Calculated properties

TiNb2WP4 [Pmm2] by PET-OMat-S (machine-learned potential) (remark: without LO-TO splitting) → ω_max(Γ) 404 1/cm
TaPt [P4/nmm], +3% (100) biaxial strain by EAM (force field) (remark: without LO-TO splitting) → ω_max(Γ) 145 1/cm
fluorine [R-3m], external pressure of 1.5 GPa by rVV10 (remark: without LO-TO splitting) → ω_max(Γ) 898 1/cm
Sc2AlN3 [I4/mmm], at 4.5 GPa by PET-MAD-S 1.6+D3(BJ) (machine-learned potential) (remark: without LO-TO splitting) → ω_max(Γ) 759 1/cm
FeGaPb [F-43m] by LDA (remark: not the ground state; without LO-TO splitting) → ω_max(Γ) 184 1/cm
Hf6PtAl2 [P-62m], external pressure of 4 GPa by PET-MAD-S 1.6 (machine-learned potential) (remark: without LO-TO splitting) → ω_max(Γ) 325 1/cm
Rb2K3AgO2Te [Pmm2] by r²SCAN+D4 (remark: without LO-TO splitting) → ω_max(Γ) 539 1/cm
Hg3Se2Te [C222] by Stillinger-Weber (force field) (remark: without LO-TO splitting) → ω_max(Γ) 209 1/cm
MnRh2Al3 [P4/mmm], +1.5% biaxial strain in the (001) plane, other dimensions held by HSE06 (remark: without LO-TO splitting) → ω_max(Γ) 377 1/cm
BiSb3Se6 [Pm] by r²SCAN+D3(BJ) (remark: without LO-TO splitting) → ω_max(Γ) 206 1/cm
LaPbO2Br [I4mm], +1% (001) biaxial strain by PBEsol (remark: without LO-TO splitting) → ω_max(Γ) 412 1/cm
IrIn2 [C2/m] by r²SCAN (remark: without LO-TO splitting) → ω_max(Γ) 187 1/cm